DFT results

trigonal SnPt2S3Se3 in P3m1, trigonal | PET-MAD-S 1.6+D3(BJ) (machine-learned potential) | heat of formation -0.47 eV/atom